Calculated properties

| compound | case | functional | remark | result |
|---|---|---|---|---|
| clean (100)-oriented TiN surface | surface Ti atom (bonded to 5 N, and to Cl of the adsorbate; 0.1 Å below the adsorbate-free surface's top heavy atom; one of 3 alike) beside the adsorbed product of the step ZrCl4 → ZrCl3* + Cl*, adsorbed at an areal density of 0.86/nm² | PBEsol ΔSCF on r2SCAN+rVV10 geometries | its lab check passed, but had no case like this; its calibration, in a metal, may not carry over; the product may have lower forms | core-level Ti 2p3/2 binding energy (from the Fermi level, calibrated to one measured line) 454.81 eV |
| fluorinated anatase TiO2(101) surface holding 5.2 bridging and 5.2 terminal F per nm² | surface Ti atom (bonded to 2 F and 4 O, and to O of the adsorbate; 1.5 Å below the adsorbate-free surface's top heavy atom) beside intact adsorbed EtOH, adsorbed at an areal density of 0.86/nm² | PBEsol ΔSCF on r2SCAN+rVV10 geometries | its lab check passed, but had no case like this; its calibration, in a metal, may not carry over; less sure, as electrons probably drifted into a level that the hole pulls down; functionals disagree widely; less sure for a transition metal in a compound | core-level Ti 2p3/2 binding energy (from the vacuum level of the adsorbate-free surface, calibrated to one measured line) 465.23 eV |